DFT results

We ran harmonic transition-state theory on RPBE//rev-vdW-DF2 on the reaction AlH* → Al* + H* on Ir(111) (remark: an earlier saddle may be higher) and found that its log10 of the forward rate constant in s⁻¹ (200 °C) is 9.9, its log10 of the forward rate constant in s⁻¹ (300 °C) is 10.5, its log10 of the forward rate constant in s⁻¹ (400 °C) is 10.9 and its log10 of the backward rate constant in s⁻¹ (300 °C, per site at unit coverages) is 11.9.

We ran HSE06 on r²SCAN geometries on a Ga atom (neighbours O at 1.79, 1.82 and 1.87 Å; H at 1.77 Å; nearest metal In at 3.18 Å; 1.77 Å from the defect) at an O vacancy holding two H (charge +2; as one H on metal and a hydroxyl; the missing O was bonded to 2 Ga and 1 Zn; nearest metals Ga at 1.8 Å, Zn at 1.9 Å, Ga at 2.0 Å, Ga at 3.2 Å and Ga at 3.4 Å) in amorphous In-Ga-Zn oxide (In:Ga:Zn = 1:1:4) (remark: such values missed their lab check; a learned potential made the glass) and found that its quadrupole coupling C_Q of ⁷¹Ga is 24.2 MHz and its field-gradient asymmetry η is 0.67.

When an O atom (in C5O5W; bonded to C; O-C 1.13 Å) of reacted W(CO)6 (split into C5O5W (on Mo and O) and CO (on Mo)) on Mo(110) surface with a 1/2 ML (2×1) oxygen overlayer in threefold sites (adsorbed at an areal density of 0.89/nm²) is calculated with RPBE ΔSCF on r²SCAN+rVV10 geometries (remark: its lab check passed, but had no case like this; other products may be lower), the core-level O 1s binding energy (from the Fermi level, calibrated to one measured line) is 532.93 eV.

When an additional N atom in a-WSi2 (in one cell, at the highest saddle of the easiest endless path, with nearby atoms Si 1.79, Si 1.83, W 2.13, W 2.16 Å away, without zero-point energy) is calculated with RPBE on rescaled r²SCAN geometries (remark: not checked against measurements; for H in metallic glasses such barriers are mostly above the measured ones; a learned potential made the glass), the activation energy of permeation (per atom, from N2 gas) is 1.61 eV and the activation energy of diffusion is 2.11 eV.

We ran r²SCAN+rVV10 on a neutral Bi atom on Si's site in hydrogen-covered Si(001) with a (2×1) reconstruction (computational cell spanning 2.36 nm^2) (remark: the dopant has lost some of that site's bonds) and found that its Hirshfeld charge of the Bi atom (in the top atomic layer) is 0.15 e.

When the etch reaction ScF3(s) + C2H6(g) → ScF2(C2H5)(g) + HF(g) of bulk ScF3 crystal in Pm-3m is calculated with r²SCAN+rVV10, the overall reaction energy per atom removed is 6.33 eV.

When the gas-phase reaction SiH2(NHtBu)2 + H2O → SiH(NHtBu)2(OH) + H2 is calculated with r²SCAN-D4//PBE0-D3(BJ), the reaction enthalpy at 298 K is -106.4 kJ/mol.

When the gas-phase dissociative ionization e⁻ + InH2(OSiMe3) → InH(OSiMe3) + H⁺ + 2 e⁻ is calculated with r²SCAN-D4//ωB97X-D3(BJ) (remark: not checked against measurements), the thermochemical threshold energy at 0 K is 16.39 eV.

When the gas-phase reaction TeF2 + NH3 → TeF(NH2) + HF is calculated with ωB97M-V//PBE0-D3(BJ) (remark: not checked against measurements; the barrier from the reactants' complex may be much higher), the activation enthalpy at 298 K (one step, from separated reactants) is 63.1 kJ/mol, the Gibbs energy of activation at 298 K and 1 bar (one step, from separated reactants) is 109 kJ/mol, the Gibbs energy of activation at 500 K and 1 bar (one step, from separated reactants) is 140 kJ/mol and the Gibbs energy of activation at 700 K and 1 bar (one step, from separated reactants) is 171 kJ/mol.

We ran rev-vdW-DF2//r²SCAN+rVV10 on the etch step (*O)2ZrF2 + HF(g) + H2O(g) → (*O)ZrF3···*OH + H2O(g) (HF adding across the Zr-O back bond, with H2O as the proton's relay; once the site has reacted with 1 HF; Zr in place of the reacting Si atom; the site also has a dative bond to *OH) on α-cristobalite SiO2(101) surface with 4.9 single silanols/nm² (lateral cell size: 1.63 nm²) (remark: r2SCAN+rVV10 missed its lab check on barriers) and found that its transition-state energy (relative to the separated reactants) is -1.47 eV.

We ran a collision-limit estimate on r²SCAN-D4//PBE0-D3(BJ) on the gas-phase reaction Pd(guan)2 → Pd(guan) + guan (guan: N,N'-diisopropyl-2-dimethylamidoguanidinato) (remark: not checked against measurements) and found that its log10 of an upper bound on the high-pressure rate constant in s⁻¹ (200 °C) is -14.8, its log10 of an upper bound on the high-pressure rate constant in s⁻¹ (300 °C) is -8.3 and its log10 of an upper bound on the high-pressure rate constant in s⁻¹ (400 °C) is -3.7.

When an ordered monolayer of the silanetriol C4H12O3Si (O-H* + R-Si(OH)3 → O-Si(OH)2R* + H2O, R = butyl) on OH/NH-terminated β-Si3N4(0001) (6.0 and 6.0 nm⁻², respectively) (surface density 2 molecules per nm², 1 in each cell) is calculated with rev-vdW-DF2 (remark: this kind of calculation missed its lab check; such tilts were far too large; the silanes aren't cross-linked), the tilt of the tails from the surface normal is 74 degrees.

When gaseous Al(vinyl)3⁺ (doublet, cation of: trivinylaluminium) is calculated with ωB97X-D3(BJ), the shortest Al-C distance (center to ligand) is 1.891 Å, the longest Al-C distance (center to ligand) is 1.971 Å, the smallest C-Al-C angle is 84 degrees and the largest C-Al-C angle is 142 degrees.

When TMCS on bare Pt(111) (not dissociated, surface concentration 0.94E14 cm-2) is calculated with rev-vdW-DF2 (remark: at best metastable, as a reacted form is lower in r2SCAN+rVV10), the shortest bond from adsorbate Cl to surface Pt is 2.66 Å.

We ran r²SCAN + T-matrix and Boltzmann transport on substitutional Ti (TiSi) in silicon (Si) (zero net charge) (remark: this method missed its lab check) and found that its lattice thermal conductivity at 300 K (1e17 defects/cm³) is 164 W/(m K), its lattice thermal conductivity at 300 K (1e18 defects/cm³) is 159 W/(m K), its lattice thermal conductivity at 300 K (1e19 defects/cm³) is 133 W/(m K) and its lattice thermal conductivity at 300 K (1e20 defects/cm³) is 75.8 W/(m K).

We ran transition-state theory on ωB97M-V//r²SCAN+rVV10 on tricarbonyl(trimethylenemethane)ruthenium adsorbed on a full inhibitor layer of (dimethylamino)trimethylsilane (bound by SiMe3(NMe2) + H* → SiC3H9* + C2H7N; 2.5 per nm²), less one molecule per cell, on amorphous HfO2 surface with an OH density of 6.7 nm⁻² (1.19 nm² periodic slab model) (remark: not checked against measurements; one patch of a glass that a learned potential made; with estimated vibrations) and found that its Arrhenius activation energy of molecular desorption (250 °C) is 0.74 eV, its log10 of the rate constant of molecular desorption in s⁻¹ (150 °C) is 8.8, its log10 of the rate constant of molecular desorption in s⁻¹ (250 °C) is 10.5 and its log10 of the rate constant of molecular desorption in s⁻¹ (350 °C) is 11.6.